Computed values

When ordered LuSe0.8S0.2 [I4/mmm] (biaxially strained by -3% in the (001) plane) is calculated with HSE, the computed band gap is 0.00 eV. When CaIr2In2 [P21/m] is calculated with GGA-PBEsol, the formation energy per atom is -0.21 eV atom⁻¹. We ran GGA-PBEsol on TaW3Pt2 [Cmmm] (remark: without LO-TO splitting) and found that its top zone-centre optical mode is 212 cm^-1. We ran v2-sregTM on VCo [Pm-3m] and found that its net spin moment is 0.96 μB per atom.